Task: estimate the r²SCAN result for LiFeP [P4/nmm].
Answer: volumetric mass density 3.71 g/cm3, energy relative to competing phases -35 meV per atom, E_coh 3.81 eV/atom and N(EF) 0.11 per eV per atom

Task: estimate the r²SCAN result for the barium beryllium nitride BaBe2N2 [I4/mcm, No. 140].
Answer: atomic volume 13.4 Å³/atom

Task: estimate the r²SCAN result for the gallium aluminum oxide GaAlO3 [Pna21, No. 33].
Answer: donor level depth EC − ED (hydrogenic model) 44.55 meV, effective Bohr radius of a hydrogenic donor 13.6 Å and ε_static (point-charge screening) 11.8

Task: estimate the B3LYP-D3(BJ) saddle energies with OrbMol vibrations in transition-state theory and a hole-coating simulation result for SiHF2(NHiPr), 450 °C.
Answer: log10 of the precursor exposure needed to coat the hole, in Pa·s 5.16 and log₁₀(fraction of the slower surface coated) -1.93

Task: estimate the PET-MAD, on a structure that it relaxed and DFT didn't result for the (110) surface of Mo5As4 [I4/m].
Answer: MLIP adsorption energy E_ads of C at the MLIP-relaxed geometry 1.82 eV, MLIP adsorption energy E_ads of O at the MLIP-relaxed geometry -0.32 eV and E_ads(C) − E_ads(O) (MLIP relaxation and energies) 2.14 eV

Q: What does r2SCAN+rVV10 give for a (401) slab of potassium barium telluride K2BaTe2 [C2/m, No. 12] (remark: perhaps lowered by a distortion)?
A: The surface energy σ is 0.22 J/m^2.

Task: estimate the VASP (PBEsol with hybrid band edges) result for Ta-doped WS2 (10^15.8 cm⁻³) grown at 1100 °C with an anion share of 0.7.
Answer: log10 hole carrier concentration (cm-3) 15.44, acceptor ionisation energy 0.203 eV and μ − μ_sat -2.04 eV

Q: What does r²SCAN give for NaMoO2(PO4) [Fddd, No. 70]?
A: The self-trapped hole (STH) binding energy is 1.06 eV and the hole polaron level above the VBM is 2.59 eV.

Q: What does DD-r2SCANH with spin-orbit coupling give for the sodium bismuth oxide NaBiO2 [C2/c, No. 15]?
A: The theoretical bandgap is 2.56 eV.

Q: What does PBE give for intermetallic LaPd [Fm-3m, No. 225]?
A: The formation energy per atom is -0.74 eV/atom.
Experiment gives LaPd (Cmcm) a formation enthalpy of -150 kJ/mol (298 K, high temperature calorimetry).

Task: estimate the r2SCAN+rVV10 result for the mercury zirconium telluride Hg2Zr3Te8 [R-3m, No. 166].
Answer: atomic volume 33.0 Å³/atom

Task: estimate the r²SCAN result for BaY2Si3O10 [P21/m, No. 11].
Answer: theoretical bandgap 5.63 eV

Q: What does r²SCAN give for LaCuGa3 [I4mm]?
A: The volumetric mass density is 7.17 g/cm3, the energy relative to competing phases is -33 meV per atom, the E_coh is 3.88 eV/atom and the N(EF) is 0.31 per eV per atom.

Q: What does r2SCAN+rVV10 give for the thallium copper oxide TlCu3O2 [R-3m, No. 166]?
A: The total magnetic moment per atom is 0.00 Bohr magnetons per atom.

Task: estimate the r²SCAN result for the nickel palladium bismuth antimonide Ni2Pd2Bi3Sb [Pmm2, No. 25].
Answer: formation energy per atom -0.17 eV/atom

Q: What does our DFT code (r2SCAN) give for the 4H polytype of SiC containing 10^19.1 B dopant atoms/cm³ after growth at 2200 °C in a 10^−1 bar hydrogen ambient with anion share 1 (remark: hydrogen from H2 or its compound with the anion, whichever gives it the lower chemical potential)?
A: The log10 hole carrier concentration (cm-3) is 18.29, the log10 dopant solubility [cm^-3] is 19.93 and the μ − μ_sat is -0.627 eV.